Relaxed structures from a DFT study of interstitial N near the interface of SiO2 on Si3N4

They can include metastable forms and reference structures, such as a clean host or a free molecule. Learned potentials proposed many of the starting structures, and made any amorphous part.

A periodic cell (H11N82O75Si97, net moment 1 μB), relaxed in HSE06:
265
Lattice="11.3 0 0 0 11.3 0 0.0291 0.0511 25.4063" pbc="T T T"
O 6.311 10.118 0.144
Si 6.88 8.599 0.239
N 1.794 6.428 0.344
Si 3.231 9.7 0.318
O 10.506 10.556 0.324
O 9.021 5.863 0.398
N 10.725 7.843 0.442
Si 9.65 2.227 0.702
O 5.004 5.896 0.805
N 4.204 8.336 0.814
O 11.105 2.918 0.945
N 1.691 9.237 0.885
Si 1.171 1.991 1.091
Si 6.137 4.777 1.099
N 3.79 11.118 1.098
N 8.32 3.073 1.302
Si 5.522 10.886 1.291
Si 3.496 3.803 1.354
Si 10.023 6.599 1.428
N 6.283 1.012 1.631
O 2.566 2.521 1.718
N 5.106 3.49 1.749
N 9.276 0.846 1.831
N 6.644 7.942 1.826
Si 10.63 11.101 1.884
N 11.217 5.493 2.02
Si 1.537 6.111 1.974
Si 7.791 1.574 2.083
N 0.683 0.856 2.236
N 2.728 4.946 2.347
N 7.122 5.264 2.443
Si 5.047 8.391 2.372
Si 1.317 9.176 2.579
Si 5.537 2.13 2.737
Si 8.047 3.874 2.806
N 5.218 10.029 2.805
N 9.16 7.1 2.906
H 10.285 9.025 2.934
N 10.992 9.747 2.856
Si 3.771 10.996 2.894
Si 7.407 6.907 2.959
N 1.487 7.527 3.074
N 7.095 2.523 3.418
Si 10.986 4.614 3.475
H 3.637 6.86 3.464
N 2.392 10.167 3.519
N 4.324 1.242 3.646
N 9.494 3.848 3.749
N 4.411 7.466 3.683
Si 0.708 1.683 3.837
N 0.876 3.414 3.752
Si 2.382 4.225 3.855
H 9.736 1.901 4.108
N 10.459 1.283 4.442
Si 9.661 6.719 4.543
N 6.827 7.379 4.577
N 2.415 5.655 4.73
N 11.166 5.997 4.654
Si 1.351 6.912 4.721
N 1.966 1.135 4.901
N 3.437 3.516 4.998
Si 3.53 1.853 5.105
N 8.439 5.562 5.117
Si 1.893 10.712 5.098
H 7.42 2.459 5.193
Si 5.246 7.201 5.155
Si 9.024 4.026 5.458
N 0.322 10.42 5.666
Si 10.274 0.312 5.771
N 9.264 7.786 5.847
Si 7.786 6.856 5.922
N 8.057 2.717 5.956
Si 3.313 4.986 5.958
N 4.87 5.665 6.018
N 1.866 7.701 6.199
N 3.07 10.147 6.243
N 8.912 10.689 6.266
H 10.851 5.003 6.351
H 5.55 10.665 6.437
N 5.065 8.275 6.544
N 10.177 4.306 6.642
N 4.181 1.535 6.683
Si 3.359 8.527 6.788
Si 9.291 9.095 6.888
Si 4.277 11.135 6.976
N 10.724 0.863 7.304
N 2.284 5.183 7.364
Si 5.792 5.282 7.433
N 7.001 6.564 7.395
Si 0.351 10.655 7.37
Si 7.463 2.5 7.543
N 6.061 3.555 7.646
Si 1.834 6.805 7.732
N 7.691 9.171 7.732
Si 7.972 10.906 7.739
Si 6.326 8.145 7.843
N 6.79 0.883 7.911
N 10.755 9.302 7.939
N 1.629 0.231 8.124
Si 4.677 2.559 8.078
Si 10.252 3.807 8.233
N 0.587 3.174 8.259
N 3.167 7.704 8.319
Si 0.527 1.513 8.391
N 8.924 2.733 8.49
Si 1.956 4.08 8.618
N 4.208 10.863 8.702
N 4.907 5.559 8.85
N 3.268 3.109 8.865
N 0.584 6.974 8.925
Si 5.657 0.391 9.23
N 8.873 11.177 9.174
Si 0.242 8.628 9.286
Si 4.301 7.035 9.434
Si 2.585 11.001 9.421
N 5.618 8.166 9.455
Si 9.401 1.476 9.559
N 10.217 4.878 9.568
H 5.278 5.004 9.611
N 5.091 1.879 9.702
N 1.687 9.579 9.849
N 11.078 1.29 9.944
N 1.703 4.855 10.145
H 9.367 4.86 10.11
Si 0.239 5.763 10.178
N 6.465 10.671 10.287
Si 3.563 2.327 10.401
N 2.397 1.035 10.647
Si 8.049 11.207 10.662
Si 5.868 9.162 10.832
N 10.899 8.72 10.872
N 8.43 1.606 10.95
N 3.865 6.519 11.027
H 8.79 7.081 10.99
Si 0.639 0.907 11.344
Si 2.92 5.055 11.329
Si 1.163 9.256 11.447
N 3.67 3.515 11.691
Si 9.959 7.572 11.732
N 11.149 6.283 11.805
O 7.054 8.781 11.908
N 4.477 9.192 11.906
N 0.941 10.732 12.243
N 8.706 10.803 12.221
Si 3.756 7.665 12.308
N 2.03 8.046 12.358
Si 9.068 1.22 12.467
N 10.777 1.651 12.563
O 2.211 5.456 12.746
O 5.617 4.78 12.933
Si 1.135 6.657 12.888
Si 7.436 9.984 12.979
N 6.083 11.103 13.014
Si 4.52 3.592 13.235
N 9.591 8.194 13.281
Si 4.617 10.271 13.3
H 10.159 9.011 13.478
O 3.288 11.181 13.472
O 8.008 1.699 13.629
O 5.368 2.287 13.618
Si 1.722 10.84 13.746
N 4.627 7.082 13.763
Si 6.488 1.19 13.939
Si 5.989 6 13.929
O 7.433 6.789 13.897
Si 0.098 1.971 14.099
O 1.09 3.237 14.203
O 3.556 3.881 14.549
O 0.811 6.943 14.461
Si 8.401 7.982 14.489
O 0.988 0.697 14.567
O 1.528 9.494 14.569
N 7.566 9.482 14.619
N 4.848 9.578 14.888
O 10.195 2.155 15.139
O 6.172 5.205 15.343
Si 4.484 7.956 15.253
O 6.395 0.564 15.45
Si 2.205 3.474 15.37
Si 1.494 8.108 15.372
Si 6.295 10.224 15.604
O 2.992 7.707 15.814
O 9.117 7.828 15.92
O 2.467 2.079 16.173
O 5.567 7.413 16.361
O 1.504 4.493 16.467
Si 10.189 2.131 16.745
Si 6.33 6.01 16.734
O 0.701 8.449 16.727
O 10.6 6.001 16.904
O 1.87 10.817 17.145
O 8.785 1.53 17.195
Si 9.307 6.903 17.223
O 6.224 9.966 17.212
Si 1.718 1.129 17.265
O 0.126 1.283 17.296
O 7.844 6.177 17.301
O 10.394 3.588 17.353
Si 0.187 4.768 17.424
O 5.55 5.143 17.816
Si 1.1 9.568 17.823
O 4.763 2.775 18.41
Si 8.011 1.76 18.581
O 7.351 3.237 18.585
O 9.634 7.643 18.627
O 11.035 9.889 18.631
Si 5.877 10.741 18.597
O 4.414 0.121 18.683
O 6.86 0.686 18.731
O 2.35 1.615 18.665
Si 5.882 3.887 18.762
O 2.279 8.992 18.863
O 0.574 4.957 18.976
Si 3.898 1.597 19.105
N 1.732 7.844 19.323
Si 10.023 8.949 19.502
O 9.047 1.473 19.776
O 8.599 9.636 19.818
O 6.062 9.802 19.911
O 5.839 4.507 20.244
O 3.874 6.347 20.377
Si 0.742 4.752 20.57
O 3.965 1.948 20.679
O 1.865 3.601 20.738
Si 2.514 7.153 20.724
Si 7.373 9.799 20.87
O 10.697 8.795 20.979
Si 4.919 5.414 21.199
O 1.358 6.119 21.21
Si 8.95 0.929 21.297
O 10.636 4.348 21.31
Si 3.162 3.054 21.536
O 10.253 0.045 21.649
O 7.652 11.262 21.559
O 2.887 8.312 21.8
O 4.064 4.312 22.028
O 7.25 8.616 21.975
O 8.921 2.314 22.136
O 5.852 6.359 22.085
Si 10.886 9.944 22.132
O 1.168 10.23 22.367
Si 10.027 3.435 22.531
O 2.647 2.292 22.836
Si 6.841 7.332 22.9
Si 2.204 9.158 22.989
O 11.275 2.581 23.079
O 8.146 6.465 23.326
O 10.171 9.413 23.481
Si 1.422 2.833 23.71
O 9.338 4.272 23.736
O 1.485 4.51 23.771
O 1.268 8.125 23.815
O 3.68 6.483 24.02
O 3.238 9.788 24.074
N 6.119 7.75 24.397
Si 8.354 5.324 24.471
Si 2.546 5.437 24.597
H 9.545 1.785 24.743
O 1.538 1.806 24.955
O 6.933 4.741 25.04
Si 4.711 7.127 25.138
Si 9.973 9.238 25.075
O 3.379 4.191 25.211
O 8.448 8.863 25.322
Si 1.082 7.957 25.401

A periodic cell (H11N82O75Si97, charge -1), relaxed in HSE06:
265
Lattice="11.3 0 0 0 11.3 0 0.0291 0.0511 25.4063" pbc="T T T"
O 6.311 10.126 0.143
Si 6.878 8.605 0.237
N 1.791 6.436 0.346
Si 3.223 9.701 0.301
O 10.505 10.569 0.342
O 9.008 5.878 0.388
N 10.725 7.853 0.453
Si 9.644 2.23 0.705
O 5.003 5.909 0.81
N 4.202 8.345 0.814
N 1.687 9.24 0.884
O 11.095 2.923 0.956
Si 1.165 2.001 1.084
Si 6.129 4.785 1.099
N 3.784 11.121 1.089
N 8.313 3.076 1.306
Si 3.488 3.814 1.347
Si 5.515 10.891 1.284
Si 10.015 6.604 1.419
N 6.276 1.018 1.631
O 2.56 2.531 1.715
N 5.097 3.499 1.749
N 9.272 0.853 1.846
N 6.638 7.949 1.829
Si 10.627 11.11 1.896
N 11.209 5.498 2.018
Si 1.53 6.117 1.97
Si 7.784 1.579 2.087
N 0.683 0.866 2.237
N 2.721 4.952 2.348
N 7.116 5.268 2.445
Si 5.041 8.399 2.368
Si 1.313 9.178 2.574
Si 5.528 2.137 2.733
Si 8.041 3.879 2.808
N 5.212 10.037 2.802
N 9.155 7.101 2.905
H 10.284 9.032 2.933
N 10.992 9.754 2.866
Si 3.763 11.001 2.884
Si 7.402 6.912 2.955
N 1.483 7.53 3.078
N 7.085 2.529 3.421
Si 10.982 4.615 3.47
H 3.629 6.874 3.465
N 2.389 10.171 3.515
N 4.315 1.247 3.639
N 9.491 3.848 3.748
N 4.409 7.473 3.684
Si 0.709 1.687 3.836
N 0.874 3.419 3.755
Si 2.38 4.229 3.854
H 9.734 1.89 4.105
N 10.462 1.284 4.448
Si 9.658 6.718 4.539
N 6.826 7.378 4.578
N 2.414 5.657 4.733
N 11.163 5.997 4.652
Si 1.349 6.913 4.722
N 1.964 1.135 4.902
N 3.434 3.517 4.996
Si 3.528 1.853 5.103
N 8.439 5.56 5.119
Si 1.894 10.711 5.095
H 7.422 2.461 5.194
Si 5.244 7.201 5.154
Si 9.028 4.025 5.46
N 0.325 10.415 5.667
Si 10.279 0.309 5.774
N 9.264 7.784 5.844
Si 7.785 6.855 5.92
N 8.062 2.715 5.957
Si 3.312 4.985 5.96
N 4.871 5.662 6.016
N 1.864 7.697 6.204
N 3.072 10.141 6.238
N 8.915 10.685 6.265
H 10.849 5.005 6.358
H 5.55 10.664 6.427
N 5.064 8.272 6.545
N 10.177 4.307 6.649
N 4.183 1.532 6.679
Si 3.358 8.522 6.791
Si 9.293 9.092 6.888
Si 4.278 11.131 6.97
N 10.728 0.857 7.307
N 2.285 5.176 7.366
Si 5.794 5.276 7.429
N 7.002 6.559 7.393
Si 0.355 10.647 7.372
Si 7.468 2.495 7.545
N 6.065 3.549 7.644
Si 1.834 6.799 7.737
N 7.69 9.166 7.726
Si 7.974 10.9 7.739
Si 6.325 8.139 7.844
N 6.793 0.878 7.906
N 10.757 9.293 7.939
N 1.635 0.224 8.12
Si 4.679 2.553 8.078
Si 10.257 3.802 8.239
N 0.591 3.167 8.261
N 3.171 7.695 8.32
Si 0.534 1.504 8.396
N 8.93 2.724 8.491
Si 1.96 4.075 8.624
N 4.211 10.855 8.695
N 4.909 5.551 8.845
N 3.272 3.103 8.866
N 0.584 6.965 8.927
Si 5.659 0.382 9.227
N 8.876 11.167 9.171
Si 0.243 8.62 9.289
Si 4.304 7.025 9.438
Si 2.588 10.991 9.421
N 5.621 8.157 9.453
Si 9.41 1.463 9.559
N 10.223 4.872 9.576
H 5.272 4.989 9.605
N 5.093 1.87 9.697
N 1.689 9.569 9.842
N 11.086 1.272 9.945
H 9.381 4.838 10.13
N 1.71 4.85 10.148
Si 0.247 5.759 10.192
N 6.47 10.659 10.275
Si 3.565 2.317 10.405
N 2.402 1.023 10.641
Si 8.051 11.197 10.662
Si 5.873 9.153 10.833
N 8.437 1.595 10.946
N 10.906 8.706 10.875
N 3.878 6.502 11.027
H 8.801 7.067 11.007
Si 2.926 5.045 11.338
Si 0.643 0.883 11.354
Si 1.177 9.237 11.448
N 3.67 3.501 11.692
Si 9.97 7.562 11.748
N 11.162 6.275 11.818
O 7.065 8.771 11.898
N 4.483 9.182 11.899
N 0.961 10.71 12.244
N 8.709 10.791 12.215
Si 3.771 7.651 12.312
N 2.043 8.022 12.34
Si 9.074 1.207 12.466
N 10.784 1.626 12.558
O 2.22 5.442 12.755
O 5.602 4.761 12.95
Si 1.15 6.65 12.914
Si 7.442 9.969 12.98
N 6.091 11.09 12.997
Si 4.508 3.57 13.252
N 9.597 8.187 13.291
Si 4.624 10.261 13.298
H 10.2 8.968 13.523
O 3.299 11.178 13.455
O 8.003 1.695 13.61
O 5.367 2.264 13.599
N 4.652 7.078 13.752
Si 1.743 10.805 13.759
Si 6.489 1.175 13.928
Si 6.001 5.987 13.935
O 7.447 6.778 13.89
Si 0.093 1.917 14.111
O 1.067 3.193 14.229
O 0.828 6.949 14.474
Si 8.404 7.976 14.5
O 0.988 0.651 14.563
O 3.538 3.817 14.561
O 1.585 9.45 14.558
N 7.563 9.474 14.616
N 4.853 9.571 14.88
O 10.164 2.037 15.123
O 6.198 5.194 15.345
Si 4.502 7.946 15.253
O 6.398 0.555 15.435
Si 2.19 3.404 15.403
Si 1.518 8.098 15.433
Si 6.293 10.217 15.611
O 3.027 7.653 15.799
O 9.12 7.849 15.929
O 2.429 2.011 16.201
O 5.624 7.42 16.328
O 1.506 4.465 16.462
Si 10.163 2.115 16.732
Si 6.367 6.013 16.733
O 0.765 8.424 16.782
O 10.626 6.033 16.884
O 8.744 1.559 17.198
O 10.329 3.627 17.199
Si 9.339 6.926 17.235
O 6.213 9.978 17.214
O 1.789 10.755 17.181
Si 1.675 1.035 17.311
O 0.095 1.328 17.349
O 7.877 6.181 17.301
Si 0.164 4.755 17.376
O 5.568 5.161 17.807
Si 1.294 9.365 18.051
O 4.729 2.808 18.398
Si 7.993 1.775 18.599
O 7.318 3.244 18.639
O 9.658 7.653 18.643
Si 5.863 10.748 18.607
O 4.426 0.162 18.696
O 6.869 0.677 18.746
O 2.323 1.603 18.687
O 11.149 9.863 18.724
Si 5.849 3.911 18.777
O 2.74 9.158 18.797
O 0.492 4.873 18.94
Si 3.871 1.624 19.104
N 1.81 8.014 19.204
Si 10.076 8.963 19.519
O 9.051 1.496 19.78
O 8.631 9.656 19.802
O 6.077 9.798 19.907
O 5.773 4.557 20.243
O 3.804 6.4 20.337
Si 0.704 4.792 20.535
Si 2.421 7.269 20.555
O 3.953 2.013 20.673
O 1.828 3.647 20.755
Si 7.4 9.805 20.846
O 10.638 8.771 21.045
O 1.275 6.202 21.075
Si 4.838 5.495 21.167
Si 8.954 0.937 21.294
O 10.611 4.376 21.314
Si 3.141 3.112 21.526
O 7.659 11.267 21.552
O 10.254 0.058 21.667
O 2.864 8.3 21.775
O 4.017 4.383 22.03
O 7.271 8.632 21.972
O 8.914 2.32 22.142
O 5.803 6.418 22.062
Si 10.874 9.947 22.144
O 1.152 10.234 22.391
Si 10.014 3.451 22.521
O 2.645 2.332 22.831
Si 6.822 7.35 22.874
Si 2.198 9.137 22.954
O 11.262 2.603 23.084
O 8.113 6.457 23.309
O 10.156 9.44 23.508
Si 1.412 2.857 23.696
O 9.325 4.274 23.743
O 1.47 4.534 23.775
O 1.257 8.119 23.811
O 3.68 6.499 24.026
O 3.228 9.768 24.064
N 6.123 7.76 24.396
Si 8.338 5.332 24.459
Si 2.543 5.454 24.586
H 9.541 1.781 24.75
O 1.53 1.83 24.948
O 6.924 4.741 25.045
Si 4.713 7.139 25.134
Si 9.972 9.251 25.089
O 3.374 4.207 25.208
Si 1.078 7.962 25.392
O 8.451 8.873 25.361

A periodic cell (H11N82O75Si97, charge +1, net moment 2 μB), relaxed in HSE06:
265
Lattice="11.3 0 0 0 11.3 0 0.0291 0.0511 25.4063" pbc="T T T"
O 6.317 10.105 0.148
Si 6.887 8.588 0.239
N 1.806 6.428 0.34
Si 3.231 9.692 0.316
O 10.507 10.548 0.318
O 9.016 5.853 0.416
N 10.729 7.839 0.45
Si 9.669 2.207 0.685
O 5.002 5.9 0.818
N 4.211 8.33 0.822
N 1.692 9.233 0.887
O 11.103 2.921 0.96
Si 1.17 1.991 1.094
Si 6.123 4.771 1.089
N 3.788 11.107 1.104
N 8.319 3.041 1.255
Si 3.495 3.795 1.35
Si 5.516 10.869 1.285
Si 10.037 6.587 1.421
N 6.27 1 1.615
O 2.562 2.52 1.731
N 5.105 3.483 1.748
N 6.66 7.939 1.843
N 9.287 0.836 1.857
Si 10.643 11.082 1.869
Si 7.782 1.55 2.045
N 11.237 5.501 2.017
Si 1.562 6.116 1.968
N 0.67 0.861 2.248
N 2.741 4.944 2.347
N 7.128 5.24 2.434
Si 5.055 8.383 2.374
Si 1.328 9.174 2.579
Si 5.537 2.119 2.728
Si 8.05 3.844 2.744
N 5.223 10.02 2.811
Si 7.421 6.878 2.938
N 9.169 7.052 2.941
H 10.294 9.016 2.914
N 10.999 9.742 2.861
Si 3.776 10.989 2.897
N 1.51 7.527 3.073
N 7.11 2.506 3.389
Si 10.999 4.628 3.46
H 3.717 6.8 3.472
N 2.395 10.168 3.523
N 4.328 1.236 3.648
N 9.48 3.891 3.705
N 4.463 7.442 3.697
H 9.708 1.46 3.805
Si 0.704 1.696 3.844
N 0.878 3.43 3.765
Si 2.395 4.228 3.855
N 10.449 1.342 4.478
Si 9.713 6.747 4.57
N 6.893 7.205 4.608
N 2.45 5.661 4.727
N 11.199 6 4.664
Si 1.393 6.92 4.716
N 1.959 1.141 4.906
N 3.439 3.513 5.001
Si 3.531 1.849 5.107
Si 1.897 10.713 5.1
H 7.401 2.372 5.18
Si 5.276 7.148 5.178
N 8.572 5.516 5.321
Si 9.044 3.869 5.387
N 0.329 10.412 5.675
Si 10.282 0.309 5.771
N 8.029 2.651 5.943
N 9.284 7.792 5.873
Si 3.32 4.978 5.967
N 4.883 5.643 6.046
Si 7.831 6.854 6.011
H 10.903 4.918 6.242
N 1.888 7.713 6.189
N 3.085 10.153 6.24
N 8.914 10.693 6.265
N 5.1 8.266 6.528
H 5.555 10.66 6.46
N 10.185 4.279 6.582
N 4.186 1.537 6.682
Si 3.385 8.531 6.774
Si 9.309 9.117 6.912
Si 4.281 11.141 6.987
N 10.733 0.879 7.288
N 2.281 5.196 7.358
N 7.008 6.562 7.446
Si 0.364 10.67 7.375
Si 7.443 2.489 7.548
Si 5.792 5.274 7.47
N 6.06 3.553 7.654
Si 1.847 6.825 7.727
N 7.703 9.173 7.738
Si 7.971 10.915 7.746
N 6.782 0.884 7.917
Si 6.331 8.155 7.867
N 10.762 9.322 7.948
N 1.632 0.257 8.126
Si 4.661 2.56 8.082
N 0.556 3.212 8.207
Si 10.229 3.833 8.239
N 3.19 7.713 8.305
Si 0.523 1.536 8.38
N 8.915 2.752 8.472
Si 1.946 4.1 8.613
N 4.203 10.872 8.71
N 3.242 3.107 8.855
N 4.901 5.557 8.876
N 0.598 6.996 8.916
Si 5.648 0.4 9.244
N 8.879 11.198 9.171
Si 0.251 8.646 9.293
Si 4.3 7.045 9.447
Si 2.581 11.018 9.431
N 10.193 4.937 9.527
N 5.618 8.176 9.464
Si 9.399 1.499 9.562
H 5.263 5.007 9.646
N 5.077 1.891 9.701
N 1.689 9.594 9.848
N 11.081 1.34 9.936
N 1.682 4.856 10.139
H 9.339 4.941 10.065
Si 0.235 5.793 10.17
N 6.47 10.678 10.282
Si 3.55 2.342 10.407
N 2.388 1.051 10.649
Si 8.05 11.223 10.666
Si 5.867 9.175 10.847
N 8.427 1.626 10.945
N 10.897 8.736 10.869
N 3.844 6.533 11.027
H 8.782 7.106 10.977
Si 0.631 0.93 11.35
Si 2.903 5.066 11.331
Si 1.159 9.273 11.452
N 3.659 3.531 11.686
Si 9.947 7.593 11.729
N 11.138 6.3 11.791
O 7.058 8.798 11.91
N 4.472 9.203 11.908
N 0.933 10.752 12.238
N 8.703 10.825 12.221
Si 3.747 7.678 12.316
N 2.019 8.058 12.355
Si 9.06 1.244 12.471
N 10.771 1.674 12.559
O 2.187 5.465 12.741
O 5.603 4.795 12.928
Si 1.12 6.672 12.888
Si 7.436 10 12.987
N 6.079 11.116 13.01
Si 4.51 3.607 13.239
N 9.58 8.209 13.278
Si 4.614 10.282 13.306
H 10.163 9.01 13.492
O 3.281 11.189 13.467
O 7.994 1.722 13.622
O 5.354 2.296 13.61
Si 1.715 10.854 13.746
N 4.614 7.094 13.763
Si 6.477 1.204 13.939
Si 5.979 6.012 13.93
O 7.42 6.804 13.892
Si 0.089 1.988 14.104
O 1.076 3.255 14.21
O 3.542 3.895 14.545
O 0.795 6.958 14.457
Si 8.392 7.991 14.491
O 0.982 0.714 14.561
O 1.51 9.505 14.56
N 7.564 9.496 14.622
N 4.846 9.589 14.89
O 10.178 2.152 15.137
O 6.162 5.215 15.341
Si 4.473 7.967 15.257
O 6.388 0.576 15.447
Si 2.195 3.486 15.376
Si 1.479 8.123 15.373
Si 6.292 10.236 15.611
O 2.979 7.723 15.808
O 9.115 7.832 15.915
O 2.463 2.088 16.171
O 5.556 7.42 16.361
O 1.499 4.504 16.474
Si 10.18 2.136 16.745
Si 6.322 6.017 16.736
O 0.688 8.466 16.725
O 10.597 6.013 16.91
O 1.865 10.827 17.143
O 8.781 1.527 17.202
Si 9.301 6.911 17.223
O 6.222 9.976 17.215
Si 1.714 1.14 17.267
O 0.123 1.296 17.293
O 10.381 3.598 17.34
O 7.837 6.188 17.297
Si 0.177 4.773 17.427
O 5.547 5.146 17.818
Si 1.093 9.581 17.823
O 4.762 2.776 18.409
Si 8.006 1.763 18.588
O 7.35 3.241 18.587
O 9.624 7.655 18.625
O 11.03 9.901 18.634
Si 5.873 10.745 18.605
O 4.409 0.122 18.687
O 6.856 0.689 18.744
O 2.348 1.624 18.666
Si 5.88 3.889 18.762
O 2.27 8.995 18.86
O 0.56 4.949 18.982
Si 3.896 1.601 19.105
N 1.729 7.844 19.317
Si 10.019 8.957 19.5
O 9.041 1.479 19.787
O 8.598 9.644 19.83
O 6.057 9.802 19.916
O 5.835 4.505 20.246
O 3.877 6.352 20.381
Si 0.736 4.752 20.574
O 3.962 1.951 20.681
Si 2.511 7.154 20.717
O 1.853 3.597 20.754
Si 7.368 9.802 20.875
O 10.7 8.799 20.977
Si 4.916 5.412 21.199
O 1.358 6.119 21.21
Si 8.94 0.931 21.305
O 10.632 4.353 21.325
Si 3.159 3.054 21.537
O 7.644 11.262 21.572
O 10.245 0.049 21.664
O 2.882 8.312 21.798
O 4.056 4.316 22.033
O 7.248 8.616 21.983
O 5.854 6.349 22.096
Si 10.883 9.946 22.127
O 8.914 2.313 22.151
O 1.163 10.235 22.38
Si 10.024 3.431 22.535
O 2.651 2.29 22.843
Si 6.845 7.326 22.897
Si 2.201 9.157 22.983
O 11.27 2.575 23.09
O 8.153 6.464 23.336
O 10.166 9.401 23.477
Si 1.42 2.826 23.706
O 9.342 4.259 23.759
O 1.481 4.503 23.781
O 1.264 8.124 23.815
O 3.687 6.478 24.019
O 3.24 9.776 24.077
N 6.128 7.737 24.406
Si 8.356 5.318 24.472
Si 2.551 5.431 24.587
H 9.589 1.72 24.744
O 1.533 1.803 24.962
O 6.93 4.741 25.043
Si 4.713 7.124 25.136
Si 9.976 9.227 25.064
O 3.387 4.188 25.211
O 8.457 8.855 25.344
Si 1.086 7.953 25.397
